{"formula": "gas-phase dissociation MoCp2F → MoCp2 + F", "xc": "ωB97M-V//ωB97X-D3(BJ)", "remark": "not checked against measurements", "bond dissociation energy at 0 K [eV]": 4.48}
{"formula": "W(CO)5(N2)(g) dissociating to W(CO)4(N2)(g) and CO(g)", "xc": "r2SCAN-D4//ωB97X-D3(BJ)", "remark": "not checked against measurements", "bond dissociation energy at 0 K [eV]": 2.03}